Calculated properties

Within r2SCAN molecular dynamics, a recoiling O atom in InGaZnO4 (layered, Ga/Zn-ordered structure, axes b < a < c, bonded to 1 Ga and 3 In, 182-atom cell at 0 K, kicked along [-1 0.76 0.51], 20° from pointing at a bonded neighbour, on a line that passes 0.8 Å from the In atom 2.1 Å ahead) (remark: this method missed its lab check in oxides; may be off, as a trajectory didn't conserve energy well; may depend on the k-points and the cell's size; from the kinematics of one head-on collision with a free atom) is found to have a threshold Xe ion energy for any lasting displacement damage of 73.3 eV and a knock-on threshold E_th (incident electron energy, any stable defect) of 177 keV.

A primary knock-on gallium atom in gallium antimonide in F-43m, #216 (4-fold coordinated by Sb, 144 atoms in the cell, 0 K, knock-on direction ≈3° from [110] and 38° from an outward bond vector, Ga atom 4.3 Å ahead and 0.2 Å off that line) was studied in r2SCAN molecular dynamics (remark: not checked against measurements; from the kinematics of one head-on collision with a free atom), where its threshold Xe ion energy for any lasting displacement damage equals 8.75 eV and its knock-on threshold E_th (incident electron energy, any stable defect) equals 209 keV.

A primary knock-on sulfur atom in tungsten disulphide (2H polytype, bonded to 3 W, 150-atom supercell at 0 K, r2SCAN+rVV10 lattice, recoil along [0.8 -1 0.2 -0.14], 60° off a bond direction, passing 1.4 Å from the S atom 2.8 Å ahead) was studied in r2SCAN molecular dynamics (remark: not checked against measurements; from the kinematics of one head-on collision with a free atom), where its threshold Xe ion energy for any lasting displacement damage equals 21.7 eV and its knock-on threshold E_th (incident electron energy, any stable defect) equals 171 keV.

Within r2SCAN molecular dynamics, a primary knock-on nitrogen atom in disilicon dinitride oxide (sinoite-type, a > b > c, coordinated by 3 Si, 200-atom cell, T = 0 K, initial velocity along [-0.36 -1 0.1], 69° from a bond vector toward a neighbor, aimed to miss the O atom 4.1 Å ahead by 0.2 Å) (remark: this method missed its lab check in oxides; from the kinematics of one head-on collision with a free atom) is found to have a threshold Xe ion energy for any lasting displacement damage of 47.1 eV and a knock-on threshold E_th (incident electron energy, any stable defect) of 95.7 keV.